DFT results

We ran r2SCAN+rVV10 on the reaction N-H* + VO(OiPr)3 → N-VO(OiPr)2* + iPrOH (first ligand exchange) on β-Si3N4(0001) substrate with reactive-site densities of 6.0 NH2/nm² and 6.0 NH/nm² (1.50 nm² supercell) and found that its V-N internuclear distance across the new bond in the optimized product structure is 1.83 Å.